First-principles data

With DFT-r2SCAN, we obtain for BaGa2O4 [C2] a B of 45.9 GPa. With DFT-r2SCAN, we obtain for Heusler GaNi2Sc an unscreened Drude plasma energy of 5.38 eV, a lowest plasmon energy of 14.81 eV, a solar absorptance of an opaque sample of 42 %, a luminous transmittance of a 10 nm thick film of 30 % and an average interband dielectric loss factor ε″ over the 800–2500 nm band of 24. Calculations on RbInSb [C2/m] with DFT-HSE06 yield a computed energy gap of 0.46 eV. Calculations on Cu3Sm2As3 [Pnma] with DFT-r2SCAN yield a ΔEf of -0.91 eV atom⁻¹. With DFT-r2SCAN, we obtain for AlMgLa2O6 [R-3] a partial DOS of La 5d states at EF per eV and La atom of 0.051, a partial DOS of La 4f states at EF per eV and La atom of 0.019, a partial DOS of Al 3p states at EF per eV and Al atom of 0.008 and a partial DOS of O 2p states at EF per eV and O atom of 0.57. Calculations on RhNi6Cr2 [Fmmm] with DFT-r2SCAN yield a computed energy gap of 0.00 eV. With r²SCAN+rVV10, we obtain for SrAg2Rb2I6 [C2/m] a mean Bader atomic volume of rubidium of 32.1 Å^3, a mean Bader atomic volume of silver of 24.9 Å^3, a mean Bader atomic volume of strontium of 20.4 Å^3 and a mean Bader atomic volume of iodine of 55.4 Å^3. With DFT-r2SCAN, we obtain for Sn-119 Moessbauer spectrometry of Sn13Pd4Ca7 [P4/m] a mean isomer shift δ with respect to CaSnO3 or SnO2 of 2.07 mm/s. Calculations on Bi2PdRhSr [P21/m] with r²SCAN+rVV10 yield an interband ε2 at 3 eV of 7.8 and an interband ε2 at 5 eV of 7.7. Calculations on DyTb2Rb3O6 [C2/m] with DFT-r2SCAN yield an average partial charge on rubidium by Bader partitioning of 0.81 e, an average partial charge on terbium by Bader partitioning of 2.12 e, an average partial charge on dysprosium by Bader partitioning of 2.12 e and an average partial charge on oxygen by Bader partitioning of -1.46 e. Calculations on C30H2F20O4Pt [P-1] with r²SCAN+rVV10 yield an electric field gradient Vzz at H of 2.91 ×10²¹ V/m², a (Vxx − Vyy)/Vzz at the H site of 0.15, a magnitude of the H quadrupole coupling constant of 0.201 MHz and a H NQR frequency ν_NQR (highest line) of 0.158 MHz. With DFT-r2SCAN, we obtain for BiMg5 [R32] an average volume per atom of 23.8 A^3/atom.